formula & space group & system & method & electronic density of states near the Fermi level (within about 0.2 eV) [states/eV per atom] \\
\hline
RuB (10-10) & P6_3/mmc & 7.4 Å thick & hybrid DFT (HSE06) & 0.335 \\
TaNi & P4/nmm & (001) surface, 17.3 Å film & r²SCAN+rVV10 & 0.655 \\
Ag3Pt (010) & C2/m & 4.2 Å thick & BEEF-vdW & 0.462 \\
Nb2AuC & R3m & (11-20) surface, 4.7 Å film & DFT (r2SCAN) & 0.661 \\